Computed values

Calculations on rhombohedral Sb with DFT (PBE) yield a largest normal-mode wavenumber at the simulation cell's Brillouin-zone center of 150.4 cm⁻¹.
Calculations on Pb2Ag5Li (space group Pm, monoclinic) with DFT (PBEsol) yield a mean atomic volume of 19 Å3/atom.
Calculations on Pd3PbSe4 (space group Pmmm, orthorhombic) with DFT (PBEsol) (remark: doubtful: it includes the strain energy of another functional's geometry) yield a heat of formation of -0.2 eV per atom.
With rev-vdW-DF2, we obtain for Lu2Ge2O5 (space group P-3m1, trigonal) an a of 3.386 Å, a lattice parameter c of 12.76 Å, a theoretical density of 7.544 g/cc and a mean NN distance of 2.262 Å.
With DFT-LDA, we obtain for HfMoCP (space group P3m1) a theoretical density of 9.969 g/cc, a mean NN distance of 2.292 Å, an a of 3.102 Å, a lattice parameter c of 6.343 Å and a mean bond length between the P site and its 6 nearest neighbours of 2.528 Å.
Calculations on ordered In0.5Al0.5As (space group P3m1, trigonal) (+2.4% [0001] uniaxial strain) with HSE06@PBE yield a computed minimum vertical band gap of 0.927 eV.
With AM05, we obtain for Cu2Co3 (space group C2/m, monoclinic) (biaxially strained by +1.6% in the (100) plane) a computed electronic band gap of 0.0 eV.
Calculations on KLiTe2 (space group P63/mmc) (at 1.5 GPa) with DFT (PBE) yield a ΔV/V_0 of -7.733 %.
Calculations on GaNbO4 (space group Pmc21) (+1.5% shear strain between [100] and [010]) with DFT (PBE) (remark: doubtful) yield an electron effective mass m* of 2.32 m_0.
With DFT (PBEsol), we obtain for La4Se3 (space group R-3m, rhombohedral) a mean atomic volume of 30 Å3/atom.
Calculations on ScBN2 (space group R3m, rhombohedral) with DFT (PBE) yield an electron effective mass m* of 1.37 m_0.
Calculations on BaSi2 (space group P6/mmm) (at 1.5 GPa) with PW91+SOC yield an electronic density of states near the Fermi level (within about 0.2 eV) of 0.567 states/eV per atom.